SnPb<sub>5</sub>S<sub>3</sub>TeSe<sub>2</sub> in Cm | LAK | calculated band-gap energy 0.95 eV